We ran DFT (r2SCAN) on Si3P4 in I-42m and found that its cell volume per atom is 19.0 Å³/atom.

We ran r²SCAN with the gap of HSE06, with independent particles on As₂BeK₄ in R3̄m, #166 and found that its max. principal RI (λ = 1550 nm) is 2.44.

When Dy₂O₄Sr in Pnma, #62 is calculated with DFT (r2SCAN) (remark: without LO-TO splitting), the highest optical phonon frequency at Γ is 619 cm-1.

When CDy₂O in R3̄m, #166 is calculated with DFT (r2SCAN), the crystal density is 9.64 g/cm3 and the E_compound − E_competing phases is 20 meV atom⁻¹.